Calculated properties

P2S3 in P2_1 | r2SCAN+rVV10 | formation energy: -0.17 eV per atom [experiment: P2S3 (phase not stated): formation enthalpy = -19.2 kcal/mol (298 K)]
OsIr3Al4 in Im-3m | PBEsol | formation energy: -0.84 eV per atom
Cu2In3Sn in P-4m2 | r²SCAN | formation energy: -0.05 eV per atom
Li2VO3 in C2/m | r2SCAN+U | formation energy: -2.46 eV per atom
PdHfO4 in Cmmm | r²SCAN | formation energy: -2.05 eV per atom
LaGa6 in P4/mmm | r²SCAN | formation energy: -0.41 eV per atom
Sm2Hg2W3O12(SeO4) in P1 | r2SCAN+rVV10 | formation energy: -2.19 eV per atom
PHF4 in Pnma | r2SCAN+rVV10 | formation energy: -2.29 eV per atom
Y6ZrN7 in R-3 | r²SCAN | formation energy: -1.98 eV per atom
Sc2Pd4PbGe in P4/mmm | r²SCAN | formation energy: -0.74 eV per atom
monoclinic WO2 | r²SCAN | formation energy: -2.10 eV per atom [experiment: formation enthalpy = -589.5 kJ/mol (298.15 K)]
TaGaSi in Cmcm | r2SCAN+D4 | formation energy: -0.37 eV per atom
GaTeCl in Pnnm | HSE06+D3 | formation energy: -0.83 eV per atom
NbO(PO4) in Cc | r²SCAN | formation energy: -2.68 eV per atom
NaFe2PtO4 in P-3m1 | r2SCAN+U | formation energy: -1.46 eV per atom
BaTeF in P4/nmm | r²SCAN | formation energy: -2.67 eV per atom
ScIn2S4 in P-3m1 | r2SCAN+rVV10 | formation energy: -1.21 eV per atom
MgCd2As2 in P42/nmc | r2SCAN+rVV10 | formation energy: -0.36 eV per atom
ZnGeAs2 in P-42c | HSE06 | formation energy: -0.21 eV per atom [experiment: ZnGeAs2 (I-42d): formation enthalpy = -73.2 kJ/mol, or -0.19 eV/atom]
ordered PbAs0.25P0.75 in P-1 | r2SCAN+rVV10 | formation energy: -0.06 eV per atom
Ca3Mo2O7 in Cc | r2SCAN+U | formation energy: -2.74 eV per atom
Pb5Bi4SnGeTe13 in P1 | r²SCAN | formation energy: -0.32 eV per atom
Zn4B6O13 in I-43m | r²SCAN | formation energy: -2.31 eV per atom
Pb6SiO8 in P31c | r²SCAN | formation energy: -1.61 eV per atom